Compound; Space group; System; Method; Remark; Result; experiment
KPd2O3; R-3m; Sr substituting for K, 1 in 8; r2SCAN; -; "lattice constant a 6.149 Å; lattice constant c 18.13 Å; mean distance from the doped site to its 6 nearest neighbours 2.567 Å; change in volume per atom -0.647 %"; -
LiCl; R-3m; Cd substituting for Li, under +1% of biaxial strain in the (111) plane, 1 in 16; PBEsol; -; substitution energy 4.02 eV; -
wurtzite ZnS; -; P dopant on a S site, dopant: P, 5.56%; PBEsol; doubtful; "net spin moment of the cell 0.004 μB; largest spin moment on one atom 0.001 μB"; -
BaLa2Cl8; C2/m; (100)-oriented surface, thickness t = 4.2 Å; PBEsol; -; "mean distance to the nearest neighbour 2.831 Å; distance between the film's outermost nuclei 3.324 Å; shortest distance between two atoms 2.747 Å"; -
cubic BAs; F-43m; (110)-oriented surface, thickness t = 11.8 Å; HSE06@PBE; -; calculated smallest direct gap 2.082 eV; bulk BAs (F-43m): smallest direct gap 4.12 eV (298 K, ellipsometry)
ordered Hf0.5Ti0.5O2; C2/m; -; PBEsol; -; calculated smallest direct gap 3.027 eV; -
ordered Sn0.5Ge0.5O2; Cmmm; (010)-oriented surface, thickness t = 13.1 Å; PBEsol; -; calculated band gap 0.97 eV; -
Bi2Sb2S3Te2Se; Cm; sheet, 2 layers; revPBE+D3(BJ); doubtful; electron affinity 4.23 eV; -